DFT results

[GGA-PBE] zinc chloride ZnCl2, 2D sheet: computed band gap = 4.47 eV
[revTPSS] ordered Hf0.5Zr0.25Ti0.25O2 in C222: computed band gap = 3.14 eV